Calculated properties

Within a mean-field microkinetic model on r²SCAN+rVV10//rev-vdW-DF2 (worse than guessing on published processes), thermal ALD of HfSi on Si-terminated HfSi(210) (axes b < c < a) from HfCpCl3, then Si3H8 (doses: 10 Pa for 2 s then 100 Pa for 10 s, with 5 s purges) (remark: this model missed its lab check; the model has no sink for the precursor's carbon, so any that stays limits growth; no growth of HfSi, with solid SiC favoured; that may be false, as this functional puts deposition too far uphill) is found to have a net Hf growth per cycle (400 °C) of 0.00 atoms/nm² and a net Si growth per cycle (400 °C) of 0.00 atoms/nm².